LaIr2Zn2 (P4/mmm) by r2SCAN => Vzz(Ir) -28.9 ×10²¹ V/m², iridium electric field gradient (EFG) asymmetry parameter 0.00
BaTa2O6 (P-31m), interstitial O by r2SCAN with HSE06 band edges (remark: further charges may be stable) => zero-phonon line (ZPL) for electron capture at q = 0 3.15 eV